Computed values

According to PW91, HfTiZr2O8 (space group P-1) (remark: doubtful: it includes the strain energy of another functional's geometry) has a ΔH_mix relative to HfZrO4 (P21/c) and TiZrO4 (P21/c) of 8.591 meV/atom.